| crystal | case | theory | remark | O 1s BE shift (initial state only) vs. mean O BE of the defect-free film [eV] | change in the atom's initial-state O 1s binding energy on introducing the defect [eV] |
|---|---|---|---|---|---|
| am-InGaZnO4 | O atom (neighbours In at 2.11 Å (which has 5 O), In at 2.12 Å (5 O), In at 2.13 Å (5 O); 2.77 Å from the defect) at an O vacancy holding one H (charge +1; as H on metal; the missing O was bonded to 1 In, 1 Ga and 1 Zn; nearest metals Ga at 2.0 Å, Zn at 2.0 Å, In at 2.5 Å, Zn at 3.2 Å and In at 3.4 Å) | r2SCAN meta-GGA | not checked against measurements; a learned potential made the glass; without the cell's charged background, about 0.2 eV higher per unit of positive charge; with the core hole its sign may differ | 0.18 | 0.57 |